DFT results

| crystal | symmetry | theory | remark | result |
|---|---|---|---|---|
| rhombohedral Cr2Se3 | R-3 | r2SCAN | doubtful | density of states within about 0.2 eV of the Fermi level 0.068 states/eV per atom; spin polarisation near the Fermi level 95.07 % |
| HfAgSn | P-62m | optB86b-vdW | - | density of states within about 0.2 eV of the Fermi level 0.798 states/eV per atom |